{"formula": "Al3 Cu1 Sc2", "sg": "P63/mmc, hexagonal", "xc": "r2SCAN meta-GGA", "heat of formation [eV per atom]": -0.51}